DFT results

compound	symmetry	case	theory	remark	result
Ca<sub>3</sub>MnCo<sub>2</sub>Ru<sub>3</sub>P<sub>6</sub>	F222, no. 22	-	DFT (PBEsol)	-	density 5.850 g/cm³; mean distance to the nearest neighbour 2.409 Å; lattice constant a 5.521 Å; lattice constant b 9.711 Å; lattice constant c 16.56 Å; mean distance from Mn to its 4 nearest neighbours 2.235 Å
Sr<sub>3</sub>AuSn<sub>3</sub>	P-1, no. 2	He<sub>i</sub><sup>×</sup> defect, 28-atom cell, chemical potentials of the pure elements	DFT (PBEsol)	-	formation energy 0.62 eV
MgRh<sub>2</sub>Si	Cmcm, no. 63	V<sub>Mg</sub><sup>×</sup> defect, 24-atom cell, chemical potentials of the pure elements	rev-vdW-DF2	doubtful: it includes the strain energy of another functional's geometry	formation energy 2.73 eV
Ti<sub>2</sub>TaAl<sub>9</sub>	C2/m, no. 12	-	PET-MAD-S 1.6 (machine-learned potential)	-	formation energy -0.42 eV/atom